Computed values

We ran PET-MAD-S 1.6 (machine-learned potential) on In₄PAs₃ [No. 25] (under biaxial strain of -2.4% in the (001) plane) and found that its strain energy per atom is 7.187 meV atom⁻¹ and its mean in-plane stress (negative in compression) is -1.778 GPa.